Simulation summary

reaction Al(CH3)2Cl* → Al(CH3)2* + Cl* on Al-terminated γ-TiAl(110) precovered with 3.7 CH3CH(CH3)O per nm², slab cell with a surface area of 1.37 nm² by rev-vdW-DF2 (remark: this method missed its lab check on clean surfaces' barriers; an adsorbed state may be short-lived; the layer rearranges into a higher form than its reference, and a lower one may exist; the search may have missed a lower arrangement of the layer; no saddle, as the path falls straight to the products) → energy of the proposed path's top above the adsorbed reactant 0.23 eV